HSE06-D3(BJ)//r2SCAN+rVV10 predicts that the etch step (*N)2(*NH)SiF + FNO(g) → (*N)2SiF2 + *NH(NO) (FNO breaking the Si-N back bond (to *NH)) on NH₂/NH-terminated β-Si₃N₄(0001) (6.0 and 6.0 nm⁻², respectively) (1.50 nm² cell) (remark: not checked against measurements) has an E_ads before reaction (negative = bound) of -0.12 eV and a reaction energy ΔE_r from the isolated reactants to the product of 0.76 eV.
HSE06-D3(BJ)//r2SCAN+rVV10 gives the reaction BCl3(g) + H* → BCl2* + HCl(g) (exchange with a surface group; the two bonds swap partners) at a surface Ge atom next to Ge on hydrogen-terminated Si(001)-2×1 surface (2.36 nm² cell) (remark: not checked against measurements) an E_ads before reaction (negative = bound) of -0.35 eV, a net reaction energy including product desorption, from separated reactants to separated products of 0.39 eV, a pre-desorption reaction energy, from separated reactants to adsorbed products of 0.21 eV and an E_des (product) of 0.18 eV.
HSE06-D3(BJ)//r2SCAN+rVV10 gives the reaction NH2* + aniline → NHPh* + NH3 (surface group's replacement) on α-cristobalite SiO₂(101) with NH₂ at an areal density of 4.9 × 10¹⁴ cm⁻² (1.63 nm² cell) (remark: not checked against measurements; the surface is metastable, as it has a lower form) an adsorption energy E_ads of the reactant (negative = exothermic) of -0.78 eV, a reaction energy after byproduct desorption, relative to the separated reactants of -0.32 eV, a pre-desorption reaction energy E_rxn (vs. separated reactants) of -0.76 eV and an energy cost of releasing the product molecule from the surface into the gas phase of 0.44 eV.
r2SCAN+rVV10 gives the etch step (*Si)2(*SiH)SiF + HF(g) → (*Si)2SiF2 + *SiH2 (HF breaking the Si-Si dimer bond; doped with P; P in place of a subsurface Si, two bonds from the site) on hydrogen-passivated Si(100)-2×1 surface with one hydrogen atom on each dimer atom (1.18 nm² cell) (remark: not checked against measurements; a state is metallic, and so sensitive to the k-mesh) an adsorption energy E_ads before reaction (negative = exothermic) of -0.39 eV.
HSE06-D3(BJ)//r2SCAN+rVV10 with a ωB97M-V cluster correction gives the etch step (*Ge)2(*GeCl)GeCl + H2O(g) → (*Ge)2(*GeCl)Ge(OH) + HCl(g) (H2O replacing Cl) on chlorine-passivated Ge(100)-2×1 surface with one chlorine atom on each dimer atom (1.28 nm² cell) (remark: not checked against measurements) an adsorption energy E_ads before reaction (negative = exothermic) of -0.53 eV, a reaction energy ΔE_r (free reactants → free products) of 0.58 eV, an energy change on forming the adsorbed products from the separated reactants of 0.37 eV and an energy required to desorb the volatile reaction product of 0.22 eV.
ωB97M-V//r2SCAN+rVV10 gives the reaction (O)2Sn(NMe2)2* + H2O → (O)2Sn(NMe2)(OH)* + HNMe2 (co-reactant's ligand exchange; following O-H* + Sn(NMe2)4 → O-Sn(NMe2)3* + HNMe2 and then O-H* + O-Sn(NMe2)3* → (O)2Sn(NMe2)2* + HNMe2; the grafted Sn is bonded to two O of the surface) on hydroxylated rutile SnO2(110), with 4.7 terminal OH and 4.7 bridging OH per nm² (1.29 nm² cell) (remark: not checked against measurements; sensitive to the slab's thickness; the starting fragment isn't quite the equation's) an E_ads before reaction (negative = bound) of -0.74 eV, a net reaction energy including product desorption, from separated reactants to separated products of -0.07 eV, an energy of the separated products relative to the separated reactants, at the best site found of -0.03 eV, a pre-desorption reaction energy, from separated reactants to adsorbed products of -1.06 eV and an E_des (product) of 0.99 eV.
r2SCAN+rVV10 gives the etch step (*C)3Si(OH) + HBr(g) → (*C)3SiBr + H2O(g) (HBr replacing OH) on 4H-SiC(0001), with one OH on each top Si atom (0.98 nm² cell) (remark: not checked against measurements; on the hexagonally stacked one of this polytype's two terraces) an adsorption energy E_ads before reaction (negative = exothermic) of -0.32 eV, a reaction energy ΔE_r (free reactants → free products) of 0.52 eV, an energy change on forming the adsorbed products from the separated reactants of 0.02 eV and an energy required to desorb the volatile reaction product of 0.50 eV.
ωB97M-V//r2SCAN+rVV10 gives the reaction GaCl3(g) → GaCl2* + Cl* (dissociative adsorption; GaCl2 goes to the P atom and Cl to the In atom) at the two atoms of one dimer (bare In and bare P) on mixed-dimer (2×4) reconstruction of clean InP(001) (2.77 nm² cell) (remark: not checked against measurements) an E_ads before reaction (negative = bound) of -2.12 eV and an overall reaction energy, from the separated reactants to the product of -1.74 eV.
ωB97M-V//r2SCAN+rVV10 gives the reaction O-H* + HfCl4 → O-HfCl3* + HCl (first ligand exchange) on hydroxylated monoclinic ZrO₂(-111) with 4.5 bridging OH/nm² (1.33 nm² cell) (remark: not checked against measurements; a more strongly bound state lies off this path) an E_ads before reaction (negative = bound) of -3.40 eV.
HSE06-D3(BJ)//r2SCAN+rVV10 gives the etch step HCl(g) → Cl (on 1 Hf) + H (on 1 O) (HCl splitting its H-Cl bond, starting over Hf and O) on hydroxylated monoclinic HfO2(001), with 7.6 bridging OH per nm² (1.06 nm² cell) (remark: not checked against measurements) an E_ads before reaction (negative = bound) of -0.40 eV and a reaction energy ΔE_r from the isolated reactants to the product of -1.64 eV.
r2SCAN+rVV10 gives the etch step Cl2(g) → 2 Cl (each on 1 Co and 1 Si) (Cl2 breaking its Cl-Cl bond) on adsorbate-free CoSi₂(111) slab with a Si–Co–Si surface trilayer (1.10 nm² cell) (remark: not checked against measurements) an E_ads before reaction (negative = bound) of -0.24 eV and a reaction energy ΔE_r from the isolated reactants to the product of -4.30 eV.